Computed values

Within r2SCAN, SrRhBi (Pnma, no. 62) is found to have a charge-current spin polarization Pj (majority spin positive) of 0.00 %, a smallest unscreened plasma frequency for any polarisation direction of 2.70 eV, a free-carrier plasma frequency along the direction where it is highest of 3.65 eV, a resistivity scaling figure of merit ρ0 × λ of 21.2 10⁻¹⁶ Ω m², a ρλ figure of merit along the optimum axis of 16.5 10⁻¹⁶ Ω m² and a highest ρλ among the transport axes of 26.9 10⁻¹⁶ Ω m².
Within r²SCAN+rVV10, Nb3P2 (Pnma, no. 62) is found to have a charge-current spin polarization Pj (majority spin positive) of 0.00 %, an rms Fermi velocity of 3.28 10⁵ m/s, a smallest unscreened plasma frequency for any polarisation direction of 2.98 eV, a resistivity scaling figure of merit ρ0 × λ of 19.3 10⁻¹⁶ Ω m², a ρλ figure of merit along the optimum axis of 18.2 10⁻¹⁶ Ω m² and a highest ρλ among the transport axes of 20.6 10⁻¹⁶ Ω m².
MgTi3 (P63/mmc, no. 194) was studied in r2SCAN, where its charge-current spin polarization Pj (majority spin positive) equals 0.00 %, its smallest unscreened plasma frequency for any polarisation direction equals 1.45 eV, its free-carrier plasma frequency along the direction where it is highest equals 2.55 eV, its resistivity scaling figure of merit ρ0 × λ equals 43.3 10⁻¹⁶ Ω m², its ρλ figure of merit along the optimum axis equals 26.3 10⁻¹⁶ Ω m² and its highest ρλ among the transport axes equals 64.0 10⁻¹⁶ Ω m².
Co5Ga (C2/m, no. 12) was studied in r2SCAN, where its charge-current spin polarization Pj (majority spin positive) equals 69 %, its smallest unscreened plasma frequency for any polarisation direction equals 5.10 eV, its free-carrier plasma frequency along the direction where it is highest equals 5.95 eV, its resistivity scaling figure of merit ρ0 × λ equals 9.2 10⁻¹⁶ Ω m², its ρλ figure of merit along the optimum axis equals 7.5 10⁻¹⁶ Ω m² and its highest ρλ among the transport axes equals 11.7 10⁻¹⁶ Ω m².
Within r2SCAN, Ba5InI4 (I4/m, no. 87) is found to have a charge-current spin polarization Pj (majority spin positive) of 0.00 %, a smallest unscreened plasma frequency for any polarisation direction of 1.63 eV, a free-carrier plasma frequency along the direction where it is highest of 2.08 eV, a resistivity scaling figure of merit ρ0 × λ of 64.0 10⁻¹⁶ Ω m², a ρλ figure of merit along the optimum axis of 49.9 10⁻¹⁶ Ω m² and a highest ρλ among the transport axes of 74.6 10⁻¹⁶ Ω m².
L12 Zr3In was studied in r2SCAN, where its charge-current spin polarization Pj (majority spin positive) equals 0.00 %, its smallest unscreened plasma frequency for any polarisation direction equals 3.81 eV, its free-carrier plasma frequency along the direction where it is highest equals 3.81 eV, its resistivity scaling figure of merit ρ0 × λ equals 14.8 10⁻¹⁶ Ω m², its ρλ figure of merit along the optimum axis equals 14.8 10⁻¹⁶ Ω m² and its highest ρλ among the transport axes equals 14.8 10⁻¹⁶ Ω m².
1T-TiTe2 (P-3m1) was studied in r²SCAN+D4, where its charge-current spin polarization Pj (majority spin positive) equals 0.00 %, its rms Fermi velocity equals 4.10 10⁵ m/s, its plasma energy along the a direction equals 2.96 eV, its ωp (E ∥ b) equals 2.96 eV, its c-axis plasma frequency equals 1.63 eV and its smallest unscreened plasma frequency for any polarisation direction equals 1.63 eV.
Within r2SCAN, CaCuSn (P63/mmc, no. 194) is found to have a charge-current spin polarization Pj (majority spin positive) of 0.00 %, a smallest unscreened plasma frequency for any polarisation direction of 4.31 eV, a free-carrier plasma frequency along the direction where it is highest of 6.61 eV, a resistivity scaling figure of merit ρ0 × λ of 13.1 10⁻¹⁶ Ω m², a ρλ figure of merit along the optimum axis of 8.3 10⁻¹⁶ Ω m² and a highest ρλ among the transport axes of 18.4 10⁻¹⁶ Ω m².
Within r2SCAN, CaPdIn4 (Cmcm, no. 63) is found to have a charge-current spin polarization Pj (majority spin positive) of 0.00 %, a smallest unscreened plasma frequency for any polarisation direction of 4.43 eV, a free-carrier plasma frequency along the direction where it is highest of 6.03 eV, a resistivity scaling figure of merit ρ0 × λ of 16.7 10⁻¹⁶ Ω m², a ρλ figure of merit along the optimum axis of 13.2 10⁻¹⁶ Ω m² and a highest ρλ among the transport axes of 21.2 10⁻¹⁶ Ω m².
Ti2AlSi3 (Amm2) was studied in r2SCAN, where its charge-current spin polarization Pj (majority spin positive) equals 0.00 %, its smallest unscreened plasma frequency for any polarisation direction equals 2.61 eV, its free-carrier plasma frequency along the direction where it is highest equals 4.20 eV, its resistivity scaling figure of merit ρ0 × λ equals 22.2 10⁻¹⁶ Ω m², its ρλ figure of merit along the optimum axis equals 15.2 10⁻¹⁶ Ω m² and its highest ρλ among the transport axes equals 30.6 10⁻¹⁶ Ω m².
Nb3Se4 (P63/m) was studied in r2SCAN, where its charge-current spin polarization Pj (majority spin positive) equals 0.00 %, its smallest unscreened plasma frequency for any polarisation direction equals 0.54 eV, its free-carrier plasma frequency along the direction where it is highest equals 2.80 eV, its resistivity scaling figure of merit ρ0 × λ equals 47.0 10⁻¹⁶ Ω m², its ρλ figure of merit along the optimum axis equals 17.5 10⁻¹⁶ Ω m² and its highest ρλ among the transport axes equals 296.2 10⁻¹⁶ Ω m².
Within r²SCAN+rVV10, Hg3AsF6 (P-31m, no. 162) is found to have a charge-current spin polarization Pj (majority spin positive) of 0.00 %, an rms Fermi velocity of 16.51 10⁵ m/s, a smallest unscreened plasma frequency for any polarisation direction of 0.10 eV, a resistivity scaling figure of merit ρ0 × λ of 23.6 10⁻¹⁶ Ω m², a ρλ figure of merit along the optimum axis of 15.7 10⁻¹⁶ Ω m² and a plasma energy along the a direction of 7.18 eV.
Ti3AlC4 (Pm-3m, no. 221) was studied in r2SCAN, where its charge-current spin polarization Pj (majority spin positive) equals 0.00 %, its smallest unscreened plasma frequency for any polarisation direction equals 4.58 eV, its free-carrier plasma frequency along the direction where it is highest equals 4.58 eV, its resistivity scaling figure of merit ρ0 × λ equals 12.0 10⁻¹⁶ Ω m², its ρλ figure of merit along the optimum axis equals 12.0 10⁻¹⁶ Ω m² and its highest ρλ among the transport axes equals 12.0 10⁻¹⁶ Ω m².
Within r2SCAN, SrPtIn2 (Cmcm, no. 63) is found to have a charge-current spin polarization Pj (majority spin positive) of 0.00 %, a smallest unscreened plasma frequency for any polarisation direction of 3.39 eV, a free-carrier plasma frequency along the direction where it is highest of 4.86 eV, a resistivity scaling figure of merit ρ0 × λ of 19.1 10⁻¹⁶ Ω m², a ρλ figure of merit along the optimum axis of 15.1 10⁻¹⁶ Ω m² and a highest ρλ among the transport axes of 26.6 10⁻¹⁶ Ω m².
LiRu2Si (Fm-3m) was studied in r2SCAN, where its charge-current spin polarization Pj (majority spin positive) equals 0.00 %, its smallest unscreened plasma frequency for any polarisation direction equals 8.69 eV, its free-carrier plasma frequency along the direction where it is highest equals 8.69 eV, its resistivity scaling figure of merit ρ0 × λ equals 4.3 10⁻¹⁶ Ω m², its ρλ figure of merit along the optimum axis equals 4.3 10⁻¹⁶ Ω m² and its highest ρλ among the transport axes equals 4.3 10⁻¹⁶ Ω m².
orthorhombic RhSi was studied in r2SCAN, where its charge-current spin polarization Pj (majority spin positive) equals 0.00 %, its smallest unscreened plasma frequency for any polarisation direction equals 1.23 eV, its free-carrier plasma frequency along the direction where it is highest equals 3.46 eV, its resistivity scaling figure of merit ρ0 × λ equals 29.0 10⁻¹⁶ Ω m², its ρλ figure of merit along the optimum axis equals 16.2 10⁻¹⁶ Ω m² and its highest ρλ among the transport axes equals 106.2 10⁻¹⁶ Ω m².
Ti3Nb (Pmmn, no. 59) was studied in r2SCAN, where its charge-current spin polarization Pj (majority spin positive) equals 0.00 %, its smallest unscreened plasma frequency for any polarisation direction equals 3.80 eV, its free-carrier plasma frequency along the direction where it is highest equals 4.18 eV, its resistivity scaling figure of merit ρ0 × λ equals 10.0 10⁻¹⁶ Ω m², its ρλ figure of merit along the optimum axis equals 8.7 10⁻¹⁶ Ω m² and its highest ρλ among the transport axes equals 11.1 10⁻¹⁶ Ω m².
Within r2SCAN, Ba2Pd12As7 (P-3, no. 147) is found to have a charge-current spin polarization Pj (majority spin positive) of 0.00 %, a smallest unscreened plasma frequency for any polarisation direction of 2.20 eV, a free-carrier plasma frequency along the direction where it is highest of 3.47 eV, a resistivity scaling figure of merit ρ0 × λ of 21.2 10⁻¹⁶ Ω m², a ρλ figure of merit along the optimum axis of 13.5 10⁻¹⁶ Ω m² and a highest ρλ among the transport axes of 29.5 10⁻¹⁶ Ω m².
MgPd5P (P4/mmm, no. 123) was studied in r2SCAN, where its charge-current spin polarization Pj (majority spin positive) equals 0.00 %, its smallest unscreened plasma frequency for any polarisation direction equals 3.89 eV, its free-carrier plasma frequency along the direction where it is highest equals 4.84 eV, its resistivity scaling figure of merit ρ0 × λ equals 18.4 10⁻¹⁶ Ω m², its ρλ figure of merit along the optimum axis equals 13.7 10⁻¹⁶ Ω m² and its highest ρλ among the transport axes equals 22.3 10⁻¹⁶ Ω m².
Within r2SCAN, Ti2Ta3B6 (Cmmm, no. 65) is found to have a charge-current spin polarization Pj (majority spin positive) of 0.00 %, a smallest unscreened plasma frequency for any polarisation direction of 3.12 eV, a free-carrier plasma frequency along the direction where it is highest of 4.56 eV, a resistivity scaling figure of merit ρ0 × λ of 20.4 10⁻¹⁶ Ω m², a ρλ figure of merit along the optimum axis of 14.3 10⁻¹⁶ Ω m² and a highest ρλ among the transport axes of 29.0 10⁻¹⁶ Ω m².
Within r2SCAN, ScZrSn (P4/nmm) is found to have a charge-current spin polarization Pj (majority spin positive) of 0.00 %, a smallest unscreened plasma frequency for any polarisation direction of 1.43 eV, a free-carrier plasma frequency along the direction where it is highest of 3.18 eV, a resistivity scaling figure of merit ρ0 × λ of 24.9 10⁻¹⁶ Ω m², a ρλ figure of merit along the optimum axis of 18.5 10⁻¹⁶ Ω m² and a highest ρλ among the transport axes of 79.8 10⁻¹⁶ Ω m².
Within r2SCAN, Nb2Ga3 (Fdd2, no. 43) is found to have a charge-current spin polarization Pj (majority spin positive) of 0.00 %, a smallest unscreened plasma frequency for any polarisation direction of 3.43 eV, a free-carrier plasma frequency along the direction where it is highest of 3.72 eV, a resistivity scaling figure of merit ρ0 × λ of 16.5 10⁻¹⁶ Ω m², a ρλ figure of merit along the optimum axis of 15.2 10⁻¹⁶ Ω m² and a highest ρλ among the transport axes of 17.6 10⁻¹⁶ Ω m².
Li2HgBi (I4/mmm, no. 139) was studied in r²SCAN+rVV10, where its charge-current spin polarization Pj (majority spin positive) equals 0.00 %, its rms Fermi velocity equals 12.88 10⁵ m/s, its smallest unscreened plasma frequency for any polarisation direction equals 2.12 eV, its resistivity scaling figure of merit ρ0 × λ equals 18.0 10⁻¹⁶ Ω m², its ρλ figure of merit along the optimum axis equals 12.6 10⁻¹⁶ Ω m² and its highest ρλ among the transport axes equals 129.4 10⁻¹⁶ Ω m².
Within r²SCAN+rVV10, Li4Ba3Bi4 (Immm, no. 71) is found to have a charge-current spin polarization Pj (majority spin positive) of 0.00 %, an rms Fermi velocity of 3.80 10⁵ m/s, a smallest unscreened plasma frequency for any polarisation direction of 0.56 eV, a resistivity scaling figure of merit ρ0 × λ of 112.8 10⁻¹⁶ Ω m², a ρλ figure of merit along the optimum axis of 61.2 10⁻¹⁶ Ω m² and a highest ρλ among the transport axes of 463.2 10⁻¹⁶ Ω m².